First-principles data

Compound & Case & Theory & Remark & Result \\
\hline
interstitial O near the interface of amorphous Al2O3 on bixbyite In2O3(001) & 2.7 Å into the amorphous Al2O3 from interface 2, bonded to 1 Al + 1 In + 1 O at charge +2, bonded to 2 Al + 2 In at charge -2 & HSE06 & one site in one model; its depth differs with its charge; this method missed its lab check & A_iso(17O) of the atom with the highest spin population, q = +1 -53.2 MHz \\
interstitial H near SiO2-covered polar faces of Al0.25Ga0.75N & d = 3.6 Å into a-SiO2 from the metal-polar (0001) Al0.25Ga0.75N interface (#1), bound to 1 O (q = +1) and to 1 Si (q = -1) & HSE06 & one site in one model; the defect moves or rebonds away from this site; this method missed its lab check & A_iso(17O) of the atom with the highest spin population, q = 0 -30.1 MHz \\
O interstitial (O_i) near the interface, o-Hf0.5Zr0.5O2(100) on a-SiO2 & d = 0.8 Å into a-SiO2 (interface 2), coordination 1 O + 1 Si for charge +2 and 1 Hf + 2 Si for charge -2 & HSE06 & one site in one model; this method missed its lab check & A_iso(17O) of the atom with the highest spin population, q = +1 -54.7 MHz \\
interstitial O near the interface of amorphous HfO2 on amorphous InGa3Zn2O8 & 6.3 Å into the amorphous InGa3Zn2O8 from interface 1, bonded to 1 Ga + 1 O at charge +1, bonded to 1 Ga + 1 In + 2 Zn at charge -2 & HSE06 & one site in one model; this method missed its lab check & A_iso(17O) of the atom with the highest spin population, q = +1 -51.9 MHz \\